RuAg (space group Cmmm) / MACE-MPA-0 (machine-learned potential) / volume: 15.9 Å³ per atom
anatase TiO2 (space group I41/amd), +3% shear strain between [100] and [001] / PET-OMat-S (machine-learned potential) / energy relative to the unstrained cell: 1.450 meV/atom / shear stress: 1.310 GPa
KTaO3 (space group Pm-3m), -1.5% uniaxial strain along [111] / HSE06@PBE / computed band gap: 3.81 eV [experiment: unstrained KTaO3 (perovskite, Pm-3m): band gap 3.6 eV]
Ta2NbN3 (space group P-62m), +1% [0001] uniaxial strain / DFT (PBEsol) / volume: 11.3 Å³ per atom
SrCaNi5Zn5 (space group Cmm2), +3% [100] uniaxial strain / DFT (PBE) / volume: 16.3 Å³ per atom
Li2SnMoO6 (space group R3) / SCAN (remark: doubtful: it includes the strain energy of another functional's geometry) / energy of formation: -2.14 eV per atom
HgPNI2 (space group Amm2), at 3 GPa / rev-vdW-DF2 / volume: 26.5 Å³ per atom
MgCu2SiTe4 (space group I-4) / DFT (PBEsol) / energy of formation: -0.22 eV per atom